Compound & Symmetry & System & Functional & Remark & Formation energy E$_f$ [eV] \\
\hline
V$_2$Se$_9$ & C2/c & $\mathrm{v_{Se}}$[0], Wyckoff position 8f (0.06, 0.15, 0.96), in the Se-rich limit & r2SCAN+rVV10 & - & 0.6 \\
Ca3Rh2Ga3 & Pnma & neutral Rh vacancy, Rh-rich & r2SCAN meta-GGA & - & 2.3 \\
CuFeO(PO4) & Pnma & neutral Cu vacancy, Cu-rich & r2SCAN+U & - & 3.2 \\
A15 Nb$_3$Te & - & $\mathrm{V_{Nb}}$[0], μ_Nb at the Nb-rich limit & r2SCAN meta-GGA & - & 1.8 \\
Dy2CuB8O16 & P21/c & neutral Cu vacancy, Cu-rich & r2SCAN meta-GGA & - & 3.8 \\
CaBe2Ge2-type YIr$_2$Si$_2$ & - & $\mathrm{V_{Ir}}$[0], 2a site (0.75, 0.25, 0), Ir-rich conditions & r2SCAN meta-GGA & - & 2.6 \\
Cs$_2$AgAuCl$_6$ & I4/mmm & $\mathrm{V_{Cs}}$[0], μ_Cs at the Cs-rich limit & r2SCAN+rVV10 & - & 5.2 \\
YB4 & P4/mbm & neutral B vacancy, site 8j at 0.04 0.18 0.5, B-rich & r2SCAN meta-GGA & - & 2.9 \\
BaCuInF$_7$ & C2/c & $\mathrm{V_{F}}$[0], Wyckoff position 8f (0.12, 0.38, 0.01), in the F-rich limit & r2SCAN meta-GGA & - & 4.2 \\
ordered Sn$_{0.5}$Ge$_{0.5}$Te & R3m & $\mathrm{V_{Te}}$[0], 3a site (0, 0, 0.6), Te-rich conditions & r2SCAN+rVV10 & - & 1.7 \\
potassium lutetium double phosphate & P$\bar{3}$ & $\mathrm{V_{P}}$[0], μ_P at the P-rich limit & r2SCAN meta-GGA & - & 12.7 \\
Ba$_2$Mg$_{12}$Al$_5$ & R$\bar{3}$m & $\mathrm{V_{Mg}}$[0], Mg-rich environment, lattice site 18h, frac. coords 0.16 0.84 0.18 & r2SCAN meta-GGA & - & 0.9 \\
Ca$_6$Au$_5$ & Immm & $\mathrm{V_{Au}}$[0], 4i, frac. coords. 0 0 0.17, μ_Au at the Au-rich limit & r2SCAN meta-GGA & - & 1.5 \\
Ba$_3$Al$_2$Sn$_2$ & Immm & $\mathrm{V_{Al}}$[0], μ_Al at the Al-rich limit & r2SCAN meta-GGA & - & 1.5 \\
Cr2GaC & P63/mmc & neutral Cr vacancy, Cr-rich & r2SCAN meta-GGA & - & 2.2 \\
Gd2Ru2O7 & Fd-3m & neutral Gd vacancy, Gd-rich & r2SCAN meta-GGA & - & 8.6 \\
Ca$_{14}$Si$_{19}$ & R$\bar{3}$c & $\mathrm{V_{Si}}$[0], 12c site (0, 0, 0.15), under Si-rich conditions & r2SCAN meta-GGA & - & 1.0 \\
Cu2Ge2Nd & I4/mmm, No. 139 & neutral Nd vacancy (V_Nd), Nd-rich & r2SCAN meta-GGA & - & 4.5 \\
Sr$_6$HfO$_8$ & Fm$\bar{3}$m & $\mathrm{V_{Sr}}$[0], μ_Sr at the Sr-rich limit & r2SCAN meta-GGA & - & 8.5 \\
Ba$_2$Zn$_4$GaSi$_3$ & P$\bar{4}$m2 & $\mathrm{V_{Si}}$[0], Wyckoff position 1d at (0, 0, 0.5), in the Si-rich limit & r2SCAN meta-GGA & - & 0.6 \\
Ti3WN4 & Pm-3m & neutral W vacancy, W-rich & r2SCAN meta-GGA & Another defect let the crystal relax to a form that is 10 meV per atom lower, so the crystal may be unstable, though in a metal so small a gain may come from the sampling of k-points & -2.2 \\
AlPO4 & P6222 & neutral O vacancy, O-rich & r2SCAN meta-GGA & - & 5.3 \\
Sc$_2$Au$_2$Sn & P4/mbm & $\mathrm{V_{Sn}}$[0], μ_Sn at the Sn-rich limit & r2SCAN meta-GGA & Another defect let the crystal relax to a form that is 11 meV per atom lower, so the crystal is unstable at 0 K, and these numbers are for the undistorted form & 2.1 \\
CaAg$_{11}$Zn & C2/m & $\mathrm{V_{Ag}}$[0], Wyckoff position 8j (0.17, 0.18, 0.35), Ag-rich limit & r2SCAN meta-GGA & - & 0.7 \\
Hf$_5$Si$_3$ & P6$_3$/mcm & $\mathrm{V_{Si}}$[0], μ_Si at the Si-rich limit & r2SCAN meta-GGA & - & 4.1 \\
hafnium dodecaboride & Fm$\bar{3}$m & $\mathrm{V_{B}}$[0], μ_B at the B-rich limit & r2SCAN meta-GGA & - & 2.8 \\
SrVO$_3$ & P2$_1$/m & $\mathrm{v_{V}}$[0], μ_V at the V-rich limit & r2SCAN+U & - & 7.1 \\
lanthanum oxyorthosilicate & C2/c & $\mathrm{V_{Si}}$[0], μ_Si at the Si-rich limit & r2SCAN meta-GGA & - & 12.8 \\
Cu$_2$MgO$_4$ & I4$_1$/a & $\mathrm{V_{Mg}}$[0], μ_Mg at the Mg-rich limit & r2SCAN meta-GGA & - & 9.6 \\
TiSnO$_4$ & Cm & $\mathrm{V_{O}}$[0], 2a site (0.91, 0, 0.19), O-rich conditions & r2SCAN meta-GGA & - & 4.2 \\
KCr(SO4)2 & P-3 & neutral S vacancy, S-rich & r2SCAN+U & - & 8.7 \\
MgAl$_2$SiN$_4$ & I$\bar{4}$2m & $\mathrm{V_{Al}}$[0], μ_Al at the Al-rich limit & r2SCAN meta-GGA & - & 9.2 \\